{"formula": "MnS2", "sg": "Pa-3", "xc": "DFT (LDA)", "calculated band gap [eV]": 0.00}
{"formula": "CoFe7", "sg": "No. 225", "xc": "DFT-r2SCAN", "remark": "doubtful", "enthalpy of formation [eV per atom]": 0.09}
{"formula": "Al4AsSb3", "sg": "No. 25", "case": "lattice parameters set to Ga4AsSb3 values", "xc": "DFT-r2SCAN", "nearest-neighbor distance averaged over all atoms [angstrom]": 2.560, "average nearest-neighbor distance at the 4-coordinate Al site [angstrom]": 2.607}
{"formula": "Ni5Cu", "sg": "No. 123", "case": "lattice parameters set to Ni5Ag values", "xc": "BLYP", "total magnetic moment per atom [μB per atom]": 0.49}
{"formula": "moncheite (PtTe2)", "case": "under biaxial strain of -1.6% in the (0001) plane", "xc": "DFT-r2SCAN", "lowest Γ-point phonon frequency excluding acoustic modes (imaginary reported as negative) [1/cm]": 119.7}
{"formula": "In2LuAlSe2S4", "sg": "No. 1", "xc": "DFT-PBEsol", "reciprocal of the direction-averaged inverse hole effective mass [m_e]": 0.844, "polycrystalline shear modulus in the Voigt-Reuss-Hill approximation [GPa]": 29.97, "VRH Young's modulus [GPa]": 79.57, "highest Γ-point phonon frequency of the simulation cell [1/cm]": 334.9, "In2LuAlS6–In2LuAlSe6 mixing energy (R3 endmembers as reference) [meV per atom]": 7.849, "Poisson's ratio ν_H in the Hill approximation": 0.328}
{"formula": "Rb3Al2GaBi3H3", "sg": "R3", "case": "+2% uniaxial strain along [1-100]", "xc": "DFT-HSE06", "a [angstrom]": 7.922, "unit-cell parameter c [angstrom]": 19.16, "density ρ [g cm⁻³]": 4.900, "nearest-neighbor distance averaged over all atoms [angstrom]": 2.215, "average strain perpendicular to the loading direction [%]": -0.577}
{"formula": "In3AlAs2P2", "sg": "No. 25", "xc": "DFT-r2SCAN", "highest Γ-point phonon frequency of the simulation cell [1/cm]": 394.8, "In3AlP4–In3AlAs4 mixing energy (Pmm2 endmembers as reference) [meV per atom]": 4.504}
{"formula": "Ag2ZnI4", "sg": "No. 111", "xc": "optB88-vdW", "Debye temperature derived from elastic moduli [K]": 99.57}
{"formula": "CaCd2Ag2", "sg": "No. 139", "xc": "DFT-HSE06", "remark": "doubtful: it includes the strain energy of another functional's geometry", "enthalpy of formation [eV per atom]": -0.14}
{"formula": "Ca2LaTaO6", "sg": "C2/m", "case": "+2.25% shear strain between [100] and [010]", "xc": "r²SCAN+D3(BJ)+SOC", "energy relative to the unstrained structure [meV per atom]": 0.376, "shear stress [GPa]": 0.379}
{"formula": "Zn2CuAl3", "sg": "No. 164", "xc": "DFT-HSE06", "calculated band gap [eV]": 0.00}
{"formula": "ReAlGe", "sg": "No. 129", "xc": "DFT-PBEsol", "remark": "without LO-TO splitting", "top zone-centre optical mode [1/cm]": 416}
{"formula": "cubic Rb2TeI6", "xc": "PET-MAD-S 1.6 (machine-learned potential)", "V/N [Å3/atom]": 44.8}
{"formula": "LiYF4", "sg": "P4/mmm", "xc": "DFT-HSE06", "calculated band gap [eV]": 9.21, "experimental value": "LiYF4 (I41/a): band gap 10.48 eV"}
{"formula": "SrCoCu2O4", "sg": "No. 123", "xc": "DFT-PBEsol", "lowest Γ-point phonon frequency excluding acoustic modes (imaginary reported as negative) [1/cm]": 107.8}
{"formula": "Ti4Co7Ni", "sg": "No. 10", "xc": "DFT-r2SCAN", "mean Co–neighbor distance (6 nearest neighbors) [angstrom]": 2.328, "mean Ni–neighbor distance (6 nearest neighbors) [angstrom]": 2.334}
{"formula": "Ti6ZnSi", "sg": "No. 200", "xc": "BEEF-vdW", "enthalpy of formation [eV per atom]": -0.26}
{"formula": "InAl3N3P", "sg": "No. 156", "xc": "vdW-DF3-opt1", "V/N [Å3/atom]": 14.0}
{"formula": "InAl4PAs4", "sg": "Imm2", "xc": "DFT-r2SCAN", "calculated minimum direct energy gap [eV]": 1.675}
{"formula": "NbPt2S3Se3", "sg": "No. 156", "xc": "optB86b-vdW", "density of states N(E) averaged over approximately E_F ± 0.2 eV [states/eV per atom]": 0.298}
{"formula": "Ge2SiN4", "sg": "Fd-3m", "case": "+1% biaxial strain in the (111) plane", "xc": "DFT-PBEsol", "calculated minimum direct energy gap [eV]": 1.523}
{"formula": "LaZnSn2", "sg": "No. 129", "xc": "DFT-PBEsol", "V/N [Å3/atom]": 24.8}
{"formula": "Sc2AsO", "sg": "No. 166", "xc": "DFT-PBEsol", "bulk elastic modulus [GPa]": 123}